Computed values

| crystal | symmetry | case | theory | magnetization M [Bohr magnetons per atom] |
|---|---|---|---|---|
| VTiNb2O8 | C2/m | +3% [010]/[001] shear strain | DFT-PBE | 0.22 |
| GaPdCo6N2 | P4/mmm | - | DFT-PBE | 0.70 |
| L10 GaMn | - | - | AM05 | 1.25 |
| CoCl2 | - | sheet, +1.5% uniaxial strain along a shortest lattice vector, other dimensions held | DFT-PBE | 1.00 |